Calculated properties

Compound  System  Functional  Remark  Forward activation barrier from the adsorbed reactant [eV]  Apparent activation energy relative to the gas-phase reactant [eV]
the reaction MoBr4* → MoBr3* + Br* on Mo(110) precovered with 7.1 CH3 per nm²  1.12 nm² cell  optB88-vdW//rev-vdW-DF2  the same calculation in rev-vdW-DF2 missed its lab check on clean surfaces' barriers  0.37  -1.00